DFT results

## amorphous As16Ge15Te69
r²SCAN results
remark: a learned potential made the glass
total dielectric constant (electronic + ionic): 25.3

## amorphous Si56Mg44 oxynitride with 48% N
r2SCAN+rVV10 results
remark: a learned potential made the glass
ρ: 2.894 g/cm3
Young's modulus E: 152 GPa
average cation coordination number: 4.33
average nearest-neighbor bond length: 1.885 angstrom
E_form: -2.07 eV per atom

## glassy Zr0.69Ti0.31Ox
r²SCAN results
remark: a learned potential made the glass
total dielectric constant (electronic + ionic): 24.0

## amorphous Si54Al26La14B6 oxynitride with 45% N
r2SCAN with HSE06's shift results
remark: a learned potential made the glass
refractive index at 633 nm: 1.856

## a-Co0.8Zr0.13Y0.07
r²SCAN results
remark: a learned potential made the glass
ρ: 7.973 g/cm3
mean coordination number: 12.3
average nearest-neighbor bond length: 2.671 angstrom
E_form: -0.0129 eV per atom

## glassy In0.73Si0.27O1.64
r2SCAN+rVV10 results
remark: a learned potential made the glass
ρ: 5.755 g/cm3
Young's modulus E: 98.3 GPa
average cation coordination number: 5.23
average nearest-neighbor bond length: 2.048 angstrom
E_form: -2.14 eV per atom

## glassy Te0.4Ge0.32Se0.28
r²SCAN results
remark: a learned potential made the glass
total dielectric constant (electronic + ionic): 18.5

## glassy Si0.35Sr0.24Ti0.22Al0.19O1.67
r²SCAN results
remark: a learned potential made the glass
total dielectric constant (electronic + ionic): 9.85

## amorphous Hf92Si8 oxynitride with 12% N
r2SCAN+rVV10 results
remark: a learned potential made the glass
ρ: 9.191 g/cm3
Young's modulus E: 152 GPa
average cation coordination number: 6.15
average nearest-neighbor bond length: 2.091 angstrom
E_form: -3.40 eV per atom

## glassy C-Si-B (39 at.% Si and 16 at.% B, balance C, 2.735 g/cm3)
r2SCAN with HSE06's shift results
remark: a learned potential made the glass; this method failed a lab check: refractive index
refractive index at 633 nm: 2.942

## amorphous Al67Sc33 oxynitride with 43% N
r2SCAN+rVV10 results
remark: a learned potential made the glass
ρ: 3.312 g/cm3
Young's modulus E: 162 GPa
average cation coordination number: 4.60
average nearest-neighbor bond length: 1.960 angstrom
E_form: -2.53 eV per atom

## amorphous Hf73Sr27 oxide
r2SCAN with HSE06's shift results
remark: a learned potential made the glass
theoretical Tauc gap: 5.46 eV
refractive index at 633 nm: 2.002

## glassy Al0.59Si0.24Li0.17O1.45
r2SCAN+rVV10 results
remark: a learned potential made the glass
ρ: 2.739 g/cm3
Young's modulus E: 107 GPa
average cation coordination number: 4.24
average nearest-neighbor bond length: 1.792 angstrom
E_form: -3.05 eV per atom

## glassy Si0.71Ge0.21Al0.08O1.96
r2SCAN with HSE06's shift results
remark: a learned potential made the glass
theoretical Tauc gap: 5.46 eV
refractive index at 633 nm: 1.495

## glassy S0.41Sb0.31As0.18Te0.1
r2SCAN+rVV10 results
remark: a learned potential made the glass
ρ: 4.425 g/cm3
Young's modulus E: 19.3 GPa
mean coordination number: 2.54
average nearest-neighbor bond length: 2.542 angstrom
E_form: -0.0918 eV per atom

## glassy Si0.59Na0.21P0.13Ge0.07O1.75
r2SCAN with HSE06's shift results
remark: a learned potential made the glass
theoretical Tauc gap: 6.05 eV
refractive index at 633 nm: 1.481